crystal & symmetry & method & volume per atom [Å³/atom] \\
\hline
Ag$_{2}$CdSnS$_{2}$Se$_{2}$ & #1 & HSE06 & 26.4 \\